Within r²SCAN, Au₄Cs (space group Cmcm) is found to have a formation energy from the elements of -0.20 eV/atom.
MgSnSr (space group Pnma) was studied in GGA-PBE, where its formation energy from the elements equals -0.57 eV/atom.
O₄RhV (space group Cmcm) was studied in r²SCAN, where its average volume per atom equals 10.3 A^3/atom.
Within GGA-PBE, GaHf₅Sn₂ (space group I4/mcm) is found to have a net magnetization of 0.00 μ_B/atom.